First-principles data

Compound	Symmetry	Theory	Reflectance (450 nm) [%]	Reflectance (550 nm) [%]	Reflectance (633 nm) [%]	Reflectance (650 nm) [%]
MgPt6Bi	P4/mmm	r²SCAN	62	61	59	60
Y2Ni2Ag3	Cmmm	r²SCAN	57	52	57	58
Li5Na2Sn4	#166	r²SCAN	42	37	35	36
AlCuPdSr	#160	r²SCAN	52	62	69	70
InRh2Si2	#139	r²SCAN	47	41	42	42
Heusler Co2GeTi	-	r²SCAN	59	54	47	46
HfTeSe	P21/m	r2SCAN+rVV10	28	49	49	49
Ge3Y4	#220	r²SCAN	39	47	47	47
Sc5IrGa4	P4/mmm	r²SCAN	54	57	58	59
Ca2Au	Pnma	r²SCAN	67	70	67	67
Ti2NbIr	P42/mmc	r²SCAN	58	64	65	64
Ag2Y3Zn7	#166	r²SCAN	33	53	70	71
Ti2WAl	P4/mmm	r²SCAN	53	56	53	53
IrY	#62	r²SCAN	57	56	58	58
Ba2Pt3Sn4Ge	P-4m2	r²SCAN	45	55	58	58
AgAlPd2	#123	r²SCAN	51	55	68	70